When a Ga atom (bonded to 4 O; 2.83 Å from the defect) at an O vacancy holding one H (charge +1; as H on metal; the missing O was bonded to 2 In and 2 Zn; nearest metals Zn at 1.8 Å, Zn at 1.8 Å, In at 2.6 Å, In at 2.7 Å and Ga at 2.8 Å) in amorphous InGaZnO4 quenched at 270 K/ps is calculated with r2SCAN (remark: such values missed their lab check; a learned potential made the glass), the ⁷¹Ga quadrupolar coupling constant C_Q is -17.1 MHz and the quadrupolar asymmetry is 0.36.